Simulation summary

Task: estimate the r²SCAN+rVV10 result for the (100) surface of Ru<sub>2</sub>AlP (Cmcm) (4.6 Å film).
Answer: density of states within about 0.2 eV of the Fermi level 0.704 states/eV per atom